DFT results

formula & space group & case & method & Sb Mössbauer isomer shift with respect to InSb [mm/s] & Sb quadrupole coupling constant [mm/s] & principal EFG component V$_{zz}$ at the Sb site [×10²¹ V/m²] & Sb-site field-gradient asymmetry parameter \\
\hline
K3Y2SbTe6 & C2/m & 121Sb Mössbauer spectrum & r2SCAN+rVV10 & -7.17 & 1.36 & -3.10 & 0.01 \\
monoclinic K$_3$Pu$_2$SbTe$_6$ & C2/m, no. 12 & Mössbauer hyperfine parameters of 121Sb & r2SCAN+rVV10 & -7.16 & 1.72 & -3.92 & 0.20 \\